Relaxed structures from a DFT study of N on O's site next to Sc on Hf's site in HfO2 (Pca21); on the O site with 3 Hf at a mean 2.10 Å

They can include metastable forms, forms that only their symmetry keeps from distorting, and reference structures, such as a clean host or a free molecule. Many lattices were held, and may come from another functional. Learned potentials proposed many of the starting structures, and made any amorphous part.

A supercell with the defect (47 Hf, 1 N, 95 O and 1 Sc atoms, charge +1, net moment 1 μB), relaxed in HSE06:
144
Lattice="-5.2461 -10.0602 5.0588 -5.2461 5.0301 -10.1176 5.2461 -5.0301 -10.1176" pbc="T T T"
Hf -0.181 -1.183 -17.704
O -1.425 -4.796 -16.447
O -1.372 0.228 -16.441
O -0.826 -2.2 -15.91
Hf -2.451 -6.198 -15.178
Hf 0.159 -3.86 -15.173
Hf -2.393 -1.051 -15.143
O -1.226 -4.842 -13.919
O -3.851 -0.192 -13.915
O -1.217 0.209 -13.917
O -3.818 -5.3 -13.848
O -1.9 -7.228 -13.379
O 0.699 -2.851 -13.374
O -1.921 -2.16 -13.396
O -4.55 -7.926 -13.326
O -4.532 -2.903 -13.272
Hf 2.448 -3.86 -12.655
Hf -2.797 -8.896 -12.643
Hf -5.418 -6.244 -12.579
Hf -0.185 -6.198 -12.645
Hf -2.809 -3.844 -12.621
Hf -0.168 -1.166 -12.635
Hf -2.808 1.188 -12.621
O -4.034 -10.265 -11.371
O -1.417 -9.881 -11.374
O 1.22 -5.215 -11.4
O -1.403 -4.844 -11.384
O 3.843 -4.837 -11.387
O -4.031 -0.19 -11.385
O -1.41 0.196 -11.389
O -4.025 -5.223 -11.338
O 1.915 -2.85 -10.86
O -0.709 -2.157 -10.853
O -3.314 -7.887 -10.826
O -5.945 -7.194 -10.786
O -0.703 -7.189 -10.831
O -3.315 -2.863 -10.802
O -5.955 -2.178 -10.831
O -3.33 2.169 -10.83
Hf -2.453 -11.242 -10.1
Hf -5.029 -8.873 -10.104
Hf 0.166 -8.893 -10.139
Hf -2.441 -6.192 -10.097
Hf 2.812 -6.213 -10.129
Hf -5.066 -3.859 -10.094
Hf 0.177 -3.832 -10.149
Hf -2.451 -1.167 -10.108
Hf -5.073 1.169 -10.12
O 1.421 -5.193 -8.895
O 4.034 -4.868 -8.857
O -1.224 -4.782 -8.871
O -3.849 -0.189 -8.857
O -6.481 0.191 -8.865
O -1.207 0.195 -8.863
O -3.835 -10.248 -8.845
O -1.201 -9.874 -8.847
O -3.822 -5.223 -8.816
O -6.453 -4.837 -8.83
O 0.768 -7.877 -8.406
O -1.908 -12.236 -8.306
O -4.509 -7.881 -8.291
O -7.163 -7.192 -8.273
O -1.839 -7.203 -8.283
O 3.324 -7.212 -8.313
O -4.524 -2.866 -8.277
O 0.716 -2.849 -8.331
O -7.16 -2.166 -8.309
O -1.926 -2.161 -8.298
O -4.55 2.162 -8.308
Hf 2.45 -8.95 -7.672
Hf -0.074 -6.145 -7.73
Hf -0.169 -11.226 -7.555
Hf -2.761 -8.887 -7.583
Hf -5.417 -6.201 -7.573
Hf -2.784 -3.866 -7.559
Hf -8.046 -3.85 -7.571
Hf 2.457 -3.837 -7.585
Hf -5.42 -1.176 -7.592
Hf -0.181 -1.179 -7.589
Hf -2.808 1.169 -7.579
O 1.245 -5.143 -6.361
O 1.281 -10.251 -6.34
O -4.036 -10.22 -6.32
O -1.425 -9.905 -6.312
O -9.278 -5.221 -6.318
O -4.061 -5.197 -6.295
O -1.39 -5.068 -6.316
O -6.661 -4.836 -6.309
O -4.042 -0.195 -6.326
O -1.417 0.173 -6.325
N 0.222 -7.383 -5.951
O -3.205 -7.867 -5.776
O 1.575 -7.679 -5.826
O -5.923 -7.197 -5.763
O -8.571 -2.87 -5.759
O 1.924 -2.843 -5.765
O -0.734 -2.228 -5.815
O -5.95 -2.145 -5.789
O -3.367 2.18 -5.786
O -0.69 -12.223 -5.749
O -3.312 -2.892 -5.748
Hf -2.457 -1.176 -5.055
Hf 0.177 -13.922 -5.041
Hf -2.457 -11.242 -5.043
Hf -5.062 -8.887 -5.049
Hf -7.692 -6.201 -5.049
Hf -2.58 -6.135 -4.97
Hf 0.178 -3.859 -5.05
Hf -5.109 -3.825 -5.042
Sc 0.14 -9.161 -4.872
O -3.851 -10.247 -3.793
O -9.082 -5.234 -3.792
O -3.871 -5.191 -3.772
O -6.464 -4.855 -3.785
O -1.232 -4.85 -3.805
O -3.846 -0.182 -3.811
O -1.215 0.181 -3.803
O -1.273 -9.956 -3.709
O -4.503 -7.859 -3.277
O -1.873 -7.238 -3.327
O 0.703 -2.857 -3.255
O -1.911 -2.161 -3.251
O -1.904 -12.258 -3.24
O -7.165 -7.215 -3.247
O -4.538 -2.848 -3.245
Hf -2.792 -8.912 -2.522
Hf -5.443 -6.219 -2.509
Hf -0.165 -6.236 -2.523
Hf -2.789 -3.83 -2.511
Hf -0.169 -1.163 -2.524
O -4.042 -10.25 -1.263
O -4.035 -5.225 -1.276
O -1.408 -4.857 -1.275
O -1.411 -9.872 -1.226
O -3.337 -7.89 -0.737
O -5.97 -7.22 -0.727
O -3.319 -2.864 -0.74
O -0.706 -2.179 -0.731
Hf -2.451 -11.226 0.031
Hf -5.073 -8.887 0.013
Hf -2.452 -6.221 -0.017
O -3.842 -5.235 1.236
O -3.839 -10.241 1.272
O -4.538 -7.884 1.816
